First-principles data

cubic CaYIr4 [F-43m] (+2% equibiaxial strain in (001)) was studied in HISS (remark: doubtful: the cell isn't fully relaxed), where its lowest zone-centre optic mode frequency (negative when imaginary) equals -53.75 cm⁻¹.
Within DFT-PBEsol, MgSn2As2 [Cmc21] is found to have a lowest zone-centre optic mode frequency (negative when imaginary) of 43.79 cm⁻¹.
Within DFT-PBEsol, monoclinic Cs2SrPb2Se4 [C2/m] is found to have a lowest zone-centre optic mode frequency (negative when imaginary) of 27.32 cm⁻¹.
Within rigid-ion Morse (force field), ilmenite-type MgGeO3 [R-3] is found to have a lowest zone-centre optic mode frequency (negative when imaginary) of 201.7 cm⁻¹.
tetragonal SrAu2Si2 [I4/mmm] (lattice parameters set to LaAu2Si2 values) was studied in DFT-PBEsol, where its lowest zone-centre optic mode frequency (negative when imaginary) equals 60.20 cm⁻¹.
tetragonal BiAlO2S [P4mm] was studied in DFT-r2SCAN, where its lowest zone-centre optic mode frequency (negative when imaginary) equals 127.7 cm⁻¹, its orientationally averaged electronic relative permittivity ε_r,∞ equals 6.229, its directionally averaged long-wavelength refractive index equals 2.496 and its birefringence (n_e − n_o) equals -0.387.
Within DFT-PBEsol, clausthalite (PbSe) ([001]–[110] shear strain: +3.6%) is found to have a lowest zone-centre optic mode frequency (negative when imaginary) of 46.68 cm⁻¹.
BaAg2P2 [I4/mmm] (on the lattice of BaCu2P2) was studied in PET-OMAD-S (machine-learned potential), where its lowest zone-centre optic mode frequency (negative when imaginary) equals 97.23 cm⁻¹.
Within DFT-r2SCAN, CdZn3Te4 [P-4m2] (-0.8% biaxial strain in the (001) plane) is found to have a lowest zone-centre optic mode frequency (negative when imaginary) of 37.39 cm⁻¹, an orientationally averaged electronic relative permittivity ε_r,∞ of 7.795 and a directionally averaged long-wavelength refractive index of 2.792.
cubic Ti3InB [Pm-3m] was studied in DFT-HSE06, where its lowest zone-centre optic mode frequency (negative when imaginary) equals 157.8 cm⁻¹.
Within DFT-r2SCAN, monoclinic Ba2BiNbO6 [C2/m] (+0.8% [001] uniaxial strain) is found to have a lowest zone-centre optic mode frequency (negative when imaginary) of 36.91 cm⁻¹, an orientationally averaged electronic relative permittivity ε_r,∞ of 5.475 and a directionally averaged long-wavelength refractive index of 2.340.
trigonal ordered PtS1.25Te0.75 [P3m1] was studied in r2SCAN+rVV10, where its lowest zone-centre optic mode frequency (negative when imaginary) equals 15.30 cm⁻¹.
KNa2Au3P2 [R-3m] (+3% shear strain between [1-100] and [0001]) was studied in DFT-r2SCAN, where its lowest zone-centre optic mode frequency (negative when imaginary) equals 27.71 cm⁻¹.
trigonal TiAs2O6H2 [P-3] was studied in HSE06+D3(BJ), where its lowest zone-centre optic mode frequency (negative when imaginary) equals 103.1 cm⁻¹.
rhombohedral In3Al2Sb3As2 [R3m] was studied in DFT-r2SCAN, where its lowest zone-centre optic mode frequency (negative when imaginary) equals 28.51 cm⁻¹.
Within DFT-r2SCAN, orthorhombic MgZn4SeTe4 [Imm2] (-2.4% [001] uniaxial strain) is found to have a lowest zone-centre optic mode frequency (negative when imaginary) of 39.31 cm⁻¹, an orientationally averaged electronic relative permittivity ε_r,∞ of 6.958 and a directionally averaged long-wavelength refractive index of 2.638.